We ran HSE06 ΔSCF on r2SCAN+rVV10 geometries on a surface Hf atom (bonded to 5 O, and to O of the adsorbate; 0.8 Å below the adsorbate-free surface's top heavy atom) beside adsorbed atomic O on pristine monoclinic HfO2(001) (coverage 0.95 per nm²) (remark: its lab check passed, but had no case like this; the surface is metastable, as it has a lower form; its calibration, in a metal, may not carry over; less sure for a transition metal in a compound) and found that its core-level Hf 4f7/2 binding energy (from the vacuum level of the adsorbate-free surface, calibrated to one measured line) is 22.25 eV.